intermetallic SrMg2Rh in No. 160, Zn_Mg (site 1 of 2), sublattice concentration 1/16
functional: HSE
N(E) within ~0.4 eV of E_F: 0.390 states/eV per atom